First-principles data

AlBr* + H* → Al* + HBr* on the Mo(111) surface by RPBE//rev-vdW-DF2 (remark: this method puts whole depositions too far uphill) -> reaction energy at infinite separation of the adsorbed species 1.98 eV
Cu (111), bare, RuO4 adsorbed on a full inhibitor layer of methanethiol (bound by MeSH → CH3S* + ½ H2; 6.1 per nm²), less one molecule per cell,, 1.48 nm² supercell by optB88-vdW//r2SCAN+rVV10 (remark: not checked against measurements; the inhibitors move aside, over an unknown barrier) -> energy change on adsorption of the intact molecule (negative if bound) -2.39 eV
wurtzite GaN [P63mc], Si on Ga's site, charge +1 by PBEsol -> Si self-force constant along the softest principal axis 27.7 eV/Å², middle eigenvalue of the on-site force-constant matrix of Si 28.8 eV/Å², on-site spring constant k_max of silicon in the direction of greatest stiffness 28.8 eV/Å²
Co(tmeda)(C2H5)Cl adsorbed on Al/Co-terminated CoAl(110), tmeda: tetramethylethylenediamine by rev-vdW-DF2 (remark: the program warned about an electronic state; some starts fell apart, so it may be short-lived) -> minimum adsorbate–surface Co–Al distance 2.40 Å, shortest bond from adsorbate Co to surface Co 2.68 Å, minimum adsorbate–surface C–Co distance 2.17 Å, minimum adsorbate–surface H–Co distance 1.65 Å, minimum adsorbate–surface Cl–Co distance 2.29 Å, minimum adsorbate–surface Cl–Al distance 2.72 Å
3-monolayer-thick WS2 film stacked AbA/BcB/AbA, bottom-up stacking notation, uppercase anions, clamped-ion calculation in an external out-of-plane field D/ε0 (up is positive) by rev-vdW-DF2 (remark: not checked against measurements) -> out-of-plane electronic polarizability per unit area divided by ε_0 (slope of potential step vs. field) 15.59 Å
AlN(10-10) (clean surface), C atom (bonded to H and 2 O, and to N of the surface) of intact adsorbed HCOOH, at a coverage of 1.08/nm² by HSE06 ΔSCF on r2SCAN+rVV10 geometries (remark: its lab check passed, but had no case like this; at best metastable, as a reacted form is lower) -> EB(C 1s) (adsorbate-free surface E_vac = 0, calibrated to one experimental line) 292.67 eV
bare Ru(0001), bis(ethylcyclopentadienyl)ruthenium adsorbed on a full inhibitor layer of 3-hexyne (bound by hexyne → C6H9* + ½ H2; 3.2 per nm²), less one molecule per cell,, 1.57 nm² cell, gas at 10 Pa by transition-state theory on optB88-vdW//r2SCAN+rVV10 (remark: not checked against measurements; with estimated vibrations) -> log10 of the equilibrium fractional coverage by the intact molecule at 250 °C, ignoring reactions -6.2
H-covered 4H-SiC(0001) with bilayer steps, reaction H(g) + H* → H2(g) (abstraction by a radical) at a surface C atom at a step's edge, 2.62 nm² cell by transition-state theory on r2SCAN+rVV10 (remark: this method missed its lab check on barriers) -> log10 of the reaction rate per free site in s⁻¹ from the gas at 1 Torr and 1100 °C 5.2, log10 of the reaction rate per free site in s⁻¹ from the gas at 1 Torr and 1350 °C 5.3, log10 of the reaction rate per free site in s⁻¹ from the gas at 1 Torr and 1600 °C 5.3
Si3N4 glass, reaction Si-N + H2 → Si-H + H-N of one molecule with one Si-N bond, for one 1.79 Å Si–N bond chosen for its low-energy transition state, attacked Si coordinated by 4 N, leaving N by 3 Si, Si–N–Si angles 108° and 123° to that bond by rev-vdW-DF2 on r2SCAN+rVV10 geometries (remark: barely checked against measurements; a learned potential made the glass; other bonds change too; probably about 0.2 eV too low, to judge by coupled cluster on molecules) -> reaction barrier measured from the free molecule and the empty glass 1.58 eV, ETS − E(lowest state of the molecule beside the bond) 0.69 eV
a-SiO2 (4.1 OH/nm²), band of the rock of CH3 bonded to N (mixed with the bend of OH bonded to Si; umbrella of CH3 bonded to Si; the higher in wavenumber of 2 such; 2 modes per cell) at the reacting site after the step O-H* + SiMe3(NMe2) → O-SiMe2(NMe2)* + CH4, cell area 1.5 nm² by rev-vdW-DF2 (remark: not checked against measurements; one small patch, and a learned potential made the glass; the product may have lower forms) -> out-of-plane IR intensity per cell 33 km/mol
Cl:Si(001)-2×1, band of the Si-Cl stretch of Cl bonded to Si (one mode per cell) at the reacting site before the step H(g) + Cl* → HCl(g) (at a surface Si atom), cell area 2.4 nm² by PBEsol (remark: not checked against measurements; rough, from few k-points) -> infrared intensity per cell, sum of the two in-plane polarizations 16 km/mol
an isolated pair of neutral I and Cs atoms, lowest electronic state found, positive if the Cs end is positive by scalar-relativistic r2SCAN -> electric dipole moment at an internuclear distance of 2.4 Å 5.68 D, electric dipole moment at an internuclear distance of 2.6 Å 7.07 D, electric dipole moment at an internuclear distance of 2.8 Å 8.35 D